Sc$_{6}$HfN$_{6}$ [#148] by r2SCAN => average volume per atom 12 Å3/atom
La2CoTiS5 [P21/c] by r2SCAN+rVV10 => average volume per atom 20 Å3/atom
CrSn2O6 [P21212] by r2SCAN+U+rVV10 => average volume per atom 11 Å3/atom
Ba$_{3}$Sr$_{4}$Gd$_{3}$Y$_{3}$PtTe$_{12}$ [#146] by r2SCAN => average volume per atom 36 Å3/atom
Ca3NiSi6 [R-3m] by r2SCAN => average volume per atom 21 Å3/atom
Cu$_{2}$CoTiS$_{4}$ [#121] by r2SCAN => average volume per atom 18 Å3/atom
YBeZn4 [P-6m2] by r2SCAN => average volume per atom 16 Å3/atom
Tl$_{2}$YCuSe$_{3}$ [#194] by r2SCAN+rVV10 => average volume per atom 26 Å3/atom